First-principles data

Compound, Space group, Case, Functional, Remark, Result
germanium-I, -, "Bi–P complex (Bi_Ge–P_Ge), net spin 1 μB at charge +1 and 0 μB at charge 0", r²SCAN, "one charge is never the lowest (negative U); it has rearranged away from the named sites; one vibration describes it poorly; from an extrapolated curve; such barriers missed their lab check, and real ones can be far lower", "classical barrier for electron capture at charge state +1 (configuration-coordinate diagram) 0.01 eV; Marcus barrier height for electron trapping at the defect with charge +1 0.00 eV; activation barrier for capture of a hole at charge 0, Marcus model 0.08 eV"
2 H added to a Ga vacancy near the interface of a-Al2O3 deposited on a-InGaZnO4, -, 2.2 Å into the amorphous InGaZnO4 from interface 1, HSE, one site in one model; this method missed its lab check, "one third of the trace of the 17O hyperfine tensor A, atom with the most spin, charge state +2 -50.8 MHz"
amorphous In-Ga-Zn-O (In:Ga:Zn = 1:2:1), -, "O atom (neighbours Ga at 1.82 Å (which has 4 O), Ga at 1.88 Å (4 O), In at 2.15 Å (5 O)), defect-free, quenched sample 7, 1 eV broadening, energy scale calibrated to ZnO's measured peak", LAK with a full core hole on r2SCAN geometries, such values missed their lab check; a learned potential made the glass, oxygen K-edge XAS onset (0.25 Mb cross-section threshold) 532.20 eV; center of mass of the O K-edge XAS spectrum between 528 and 548 eV 538.65 eV; O K-edge NEXAFS peak position (1st of 4) 533.4 eV; energy position of oxygen K-edge XANES peak 2 of 4 537.1 eV; oxygen K-edge NEXAFS peak position (3rd peak out of 4) 540.1 eV; position of the 4th of 4 absorption peaks at the O K edge 545.0 eV
unmodified HfO2(001) in the monoclinic phase, -, "ordered monolayer of the phosphonic acid C11H23O3P (R-PO(OH)2 → RPO3H* + H*, R = undec-10-enyl, H* on a surface anion)", rev-vdW-DF2, "this kind of calculation missed its lab check; at one density or more, includes a rearrangement of the surface; at one density or more, protons moved, so the layer isn't quite the equation's product", coverage Γ with the lowest energy per adsorbed molecule (2.53 or 3.79) 2.53 molecules/nm²
Sc/Mo co-doped orthorhombic Pbcn HfO2 with 6.25% Sc and 3.12% Mo on the cation sites, -, "stress-free, one quasi-random Hf29Sc2MoO64 cell", r2SCAN+rVV10, not checked against measurements, smallest of the three pseudocubic lattice parameters 4.891 Å; middle pseudocubic lattice parameter 5.196 Å; longest pseudocubic lattice constant 5.710 Å
"α-quartz SiO2(10-10) with 7.6 vicinal silanols per nm², after adsorbing 3.1 HF per nm²", -, "removal of one surface atom as H2O(g), 1.31 nm² cell", HSE06//r2SCAN+rVV10, not checked against measurements; an upper bound, "ΔE_rem (minimum over sites found, any ligands supplied by the surface) 0.38 eV"
cubic CdMg3Te4, "P-43m, #215", "W dopant on a Cd site, an ordered alloy", DD-RSH-CAM, -, ZPL (e⁻ capture at q = +1) 1.76 eV; relaxation energy for electron capture in charge state +1 0.32 eV; avg. phonon energy (e⁻ capture at q = +1) 24 meV; lower-bound Huang-Rhys factor for capture of an electron by the defect with charge +1 13.7; classical nonradiative multiphonon (NMP) barrier for electron capture in charge state +1 1.59 eV; PL peak position for radiative electron capture by the +1 charge state 1.43 eV
clean In0.5Ga0.5As(110), -, "intact adsorbed acetylacetone (enol), coverage 0.69 per nm²", r2SCAN on r2SCAN+rVV10 geometries, the alloy is an ordered stand-in, E_vac(with adsorbate) − E_vac(without adsorbate) -1.05 eV
"GaN, layered hexagonal, buckling suppressed by constraint, cation-site dopants Zn (12.5%) and Ge (12.5%)", -, "stress-free, one quasi-random Ga36Zn6Ge6N48 cell", DFT-LDA, not checked against measurements, cell length a 3.281 Å; lattice constant c 4.670 Å
amorphous In-Ga-Zn-O (In:Ga:Zn = 3:2:1), -, "O atom (neighbours Ga at 1.82 Å (which has 4 O), Zn at 1.97 Å (5 O), In at 2.13 Å (6 O)), defect-free, quenched sample 2, 1 eV broadening, energy scale calibrated to ZnO's measured peak", LAK with a full core hole on r2SCAN geometries, such values missed their lab check; a learned potential made the glass, oxygen K-edge XAS onset (0.25 Mb cross-section threshold) 532.06 eV; center of mass of the O K-edge XAS spectrum between 528 and 548 eV 538.29 eV; O K-edge NEXAFS peak position (1st of 2) 534.7 eV; energy position of oxygen K-edge XANES peak 2 of 2 538.0 eV
β-Si3N4(0001) with 6.0 NH2 and 6.0 NH per nm², -, "band of the scissor of NH2 bonded to Si (4 modes per cell) at the reacting site after the step Ru(dmbd)(CO)3 → Ru(dmbd)(CO)2* + CO (dmbd = 2,3-dimethylbutadiene), 1.5 nm² cell", GGA-PBEsol, such values missed their lab check in r2SCAN+rVV10; the product may have lower forms, ω_harm (intensity-weighted mean) 1461 1/cm
zinc-blende indium phosphide, "F-43m, #216", "Si–vacancy complex (Si_In–V_P), in its lowest form at each charge", DD-r2SCAN, the pair may not be bound, "(2+/1+) double donor level above the valence band 0.54 eV; pressure dependence of the (+2/+1) level above EV, d(ET − EV)/dP -117 meV/GPa; pressure coefficient of the (+2/+1) transition level relative to the conduction band, as depth below the CBM 205 meV/GPa"